Computed values

MACE-MPA-0 (machine-learned potential) predicts that Ag2SeI4 in I4/m (remark: without LO-TO splitting) has a highest Γ-point phonon frequency of 132 1/cm.
HSE06 gives B2 PdIn ((111) plane strained biaxially by -2%) a volume of 17.2 A^3/atom.
r²SCAN gives ordered PbS0.2Te0.8 in R3m an E_f of -0.35 eV atom⁻¹.
LDA (VWN) gives InGa2AlP4 in P-42m a computed band gap of 1.25 eV.
LDA predicts that ScTiIr in P-62m has an E_f of -0.73 eV atom⁻¹.
HSE06 predicts that Nb3AlC2 in P63/mmc has a volume of 13.2 A^3/atom.
PBEsol predicts that CsKSbF6 in P3m1 has a mean density of states in a window of roughly ±0.2 eV centred on EF of 0.477 states/eV per atom, an isotropic shear modulus μ (Hill approximation) of 7.22 GPa, a Young's modulus (Voigt–Reuss–Hill average) of 19.42 GPa, a stiffness matrix element C11 of 35.43 GPa, a stiffness matrix element C12 of 23.36 GPa and a stiffness matrix element C13 of 14.62 GPa.
r²SCAN gives CsK2Br3 in Immm a computed band gap of 4.90 eV.
OFR2 predicts that ordered Si0.5Ge0.5 in P-6m2 ((0001)-plane biaxial strain: +1%, cell clamped out of plane) has an energy relative to the unstrained structure of 1.926 meV/atom and an average in-plane normal stress (+ tensile, − compressive) of 2.158 GPa.
MACE-MPA-0 (machine-learned potential) predicts that Ru3RhSn8 in P422 ((100) plane strained biaxially by +1%) (remark: without LO-TO splitting) has a highest Γ-point phonon frequency of 167 1/cm.
HSE06 gives CaAc2O4 in I4/mmm a computed direct band gap of 4.032 eV.
LDA gives ordered Sn0.1Ge0.3Si0.6 in I-4m2 ([110] axis strained uniaxially by -3%) a volume of 21.1 A^3/atom.
rev-vdW-DF2 gives Rh3CuAl4 in P4/mmm an E_f of -0.86 eV atom⁻¹.
PBEsol predicts that ordered PbGe0.5Sn0.5 in P3m1 ((0001) plane strained biaxially by -2.4%) has a volume of 33.6 A^3/atom.
r²SCAN predicts that Cd3BeS2Se2 in R3m has a me* of 0.16 m0.
HSE06 predicts that Ca2Pd2Si in Immm (at the lattice parameters of La2Pd2Si) has a computed band gap of 0.00 eV.